ZnGaInO4 in P2/m, no. 10, O–W defect pair (O_i–W_In), Ga and Zn ordered in rows, charge +1, on the In site with 6 O at 2.17 to 2.23 Å, atom: W with 7 O at 1.82 to 2.18 Å, part of the defect by HSE06 ΔSCF on r2SCAN geometries (remark: such values missed their lab check, which had only other elements) -> core-level W 4f binding-energy shift (relative to W on Ga's site at charge +3) -1.44 eV
2H-WS2 in P63/mmc, no. 194, C replacing S, 2H polytype, at the measured lattice, charge -2, atom: W with 1 C at 2.03 Å and 5 S at 2.41 to 2.43 Å, 2.0 Å from the defect by PBEsol ΔSCF on r2SCAN geometries (remark: such values missed their lab check, which had only other elements) -> core-level W 4f binding-energy shift (relative to the perfect crystal) -1.13 eV
2H-WSe2 in P63/mmc, interstitial H next to interstitial H, 2H polytype, at the measured lattice, charge 0, atom: W with 6 Se at 2.50 to 2.53 Å, 4.9 Å from the defect by r2SCAN ΔSCF (remark: such values missed their lab check, which had only other elements) -> core-level W 4f binding-energy shift (relative to the perfect crystal) -0.03 eV, initial-state part of the W 4f shift (relative to the perfect crystal) -0.03 eV, final-state (screening) part of the W 4f shift (relative to the perfect crystal) 0.00 eV